* SrHf(BO3)2 (space group #148): r²SCAN+U calculated least direct gap 5.93 eV
* LuZnAlGe2 (space group P3m1): r2SCAN density 6.93 g/cm³, energy above competing phases -37 meV/atom, cohesive energy 3.88 eV/atom, states at Fermi level 0.14 per eV per atom
* GdS2 (space group #129): PBE largest atomic moment 6.89 μB, magnetisation 0.00 T, size of the spin polarisation at Fermi level 0.0 %, lead of parallel spins over the best other order -1 meV per magnetic atom
* K3As2F9 (space group #155): r²SCAN+rVV10 volume 18.6 Å³/atom
* tetragonal scheelite LuNbO4: r2SCAN net magnetic moment 0.00 μB/atom
* SrZnOS (space group #186): r2SCAN volume 19.2 Å³/atom
* YbPdIn2 (space group #63): r2SCAN net magnetic moment 0.00 μB/atom
* BaFe2O4 (space group #146): r²SCAN+U density 4.20 g/cm³, energy above competing phases 95 meV/atom; vs experiment: BaFe2O4 (hexagonal, P63/mmc): density 4.78 g/cm³ (298 K, X-ray)